First-principles data

* tetragonal (P42/nmc) phase of ZrO2 doped with Y on 6.25% of cation sites, with 1.56% of the O sites vacant for charge compensation, in-plane lattice fixed to the polar phase's (001) plane at +1% biaxial strain, most stable orientation of this phase, one Zr30Y2O63 special quasirandom structure: HSE06 on r²SCAN+rVV10 geometries (remark: not checked against measurements) HOMO offset relative to the polar Pca2_1 film, with levels aligned at the anions -0.10 eV, conduction band edge relative to that of the polar Pca21 film, with levels aligned at the anions 0.59 eV
* Si(110) with a full monolayer of H in on-top sites, gain peak (mostly the antisymmetric C-H stretch of CH3 bonded to Si) in the infrared difference spectrum (after less before, reacting groups only, field normal to the surface, 20 cm-1 line width) of the step Si-H* + SiMe3(NMe2) → Si-SiMe3* + HNMe2, 1.3 nm² per periodic cell: r²SCAN+rVV10 (remark: not checked against measurements; this method's intensities are noisy on Si and Ge, and weak ones by twofold or more; the product may have lower forms) IR intensity gain per cell, expressed as a single line of equal peak height 26 km/mol
* cubic diamond (C), substitutional indium impurity, lowest-energy configuration for each charge state: DD-r²SCAN lowest principal elastic dipole moment at charge 0 (positive sign: defect expands the lattice) 39.6 eV, median of the three elastic dipole tensor eigenvalues for the defect with charge 0 (positive when the crystal tends to expand) 51.3 eV, largest principal value of the elastic dipole tensor in charge state 0 (positive for lattice expansion) 51.3 eV
* InGaZnO4 quenched into the amorphous state at 3 K ps⁻¹, O atom (bonded to 2 Ga and 2 Zn at 1.91 to 2.14 Å), defect-free, melt-quenched sample 7: r²SCAN (remark: such values missed their lab check; a learned potential made the glass) C_Q (e²qQ/h) of ¹⁷O 3.31 MHz, electric field gradient asymmetry parameter 0.49
* amorphous In-Ga-Zn-O (In:Ga:Zn = 1:3:2), O vacancy holding one H (charge 0; as H on metal; the missing O was bonded to 2 Ga and 1 Zn; nearest metals Ga at 1.6 Å, Ga at 1.9 Å, Zn at 2.2 Å, Ga at 3.2 Å and Ga at 3.3 Å): LAK on r²SCAN geometries (remark: not checked against measurements; a learned potential made the glass; this form is never the stable one in HSE06) second-moment width √M_2 of the full In, Ga and H ESR hyperfine envelope 91.7 mT, residual In, Ga and H hyperfine-induced ESR width without the dominant nucleus (SD of the full spectrum about its centre) 7.4 mT, spin delocalization (participation ratio, fraction of the ~170-atom cell) 0.037
* an O vacancy with added 2 H near the interface of amorphous SiO2 on amorphous InGaZnO4 (model 2), 1.3 Å into the amorphous InGaZnO4 from interface 2: HSE06 (remark: one site in one model; a lower structure may be missing; the passivant doesn't stay bonded at the defect; an unsure charge correction; not checked against measurements) passivation reaction energy referenced to H2 molecules, with the Fermi level at mid-gap of amorphous InGaZnO4 (negative = exothermic) -3.26 eV
* gaseous SnCl4, name: tin tetrachloride: r²SCAN-D4//ωB97X-D3(BJ) (remark: not checked against measurements) vertical IE 11.23 eV, ionization energy (adiabatic) 11.00 eV, vertical first electron affinity 1.37 eV, EA_adiab 2.59 eV, E(neutral) − E(anion) at the anion's equilibrium geometry 3.67 eV
* bare ruthenium(0001), tricarbonyl(2,3-dimethylbutadiene)ruthenium adsorbed on a full inhibitor layer of aniline (bound by aniline → C6H6N* + ½ H2; 1.9 per nm²), in-plane cell area 1.57 nm²: r²SCAN+rVV10 (remark: it binds more strongly between the inhibitors) minimum H(molecule)–Ru(surface) distance 2.77 Å, elevation of the precursor's Ru above the highest non-hydrogen atom of the undisturbed layer 3.2 Å, net charge of the adsorbed molecule by Bader charge analysis -0.06 e
* TiSi2 [Fddd], In migration by the vacancy mechanism, on Si's site, paired with a vacancy of Si, axes a < b < c: RPBE on r²SCAN geometries (remark: not checked against measurements) solute–vacancy binding enthalpy at 0 K (positive when the pair is bound) 0.44 eV
* SiMe3(NMe2) adsorbed on Si0.5Ge0.5(100)-(2×1), with one Cl on each dimer atom, coverage 0.82 per nm², intact: r²SCAN+rVV10 (remark: one random arrangement of the alloy) minimum nonbonded N(ads)···Cl(surf) distance 2.99 Å
* e + CH2FCl → Cl + CH2F+ + 2e (dissociative ionization, gas phase): B2GP-PLYP-D3(BJ)//ωB97X-D3(BJ) (remark: this method's mean absolute error is over its lab check's limit) minimum energy thermochemically required for the reaction at 0 K 12.50 eV
* perovskite-phase LaGaO3, SG Pnma, stress = 0: r²SCAN+rVV10 (remark: not checked against measurements) average La bond length 2.592 Å, shortest La bond length 2.406 Å, La-site ECoN 8.6, maximum lanthanum offset with respect to its site in the ideal structure 0.11 Å, average Ga bond length 1.977 Å, shortest Ga bond length 1.975 Å
* pseudomorphic Zn on Ir(111), 1 monolayer: r²SCAN+rVV10 Φ 4.67 eV, d_min(first layer–Ir_sub) 2.66 Å, Bader partial charge per atom in the first layer 0.22 e, top-layer spin magnetic moment per atom (Hirshfeld, absolute value) 0.00 Bohr magnetons
* amorphous In-Ga-Zn-O (In:Ga:Zn = 3:1:1), O atom (bonded to 2 In and 2 Ga at 1.91 to 2.19 Å), defect-free, melt-quenched sample 1: LAK on r²SCAN geometries (remark: such values missed their lab check; a learned potential made the glass) C_Q (e²qQ/h) of ¹⁷O -2.17 MHz
* gaseous Al(NMe2)2, name: bis(dimethylamido)aluminium: ωB97X-D3(BJ) r(Al-N) (center to ligand) 1.793 Å, N–Al–N valence angle 119 deg
* Mo(NO) adsorbed on Mo(111): rev-vdW-DF2 (remark: this method missed its lab check; some starts fell apart, so it may be short-lived) E_f (vs. Mo(s), NH3(g), H2O(g), H2(g)) 1.09 eV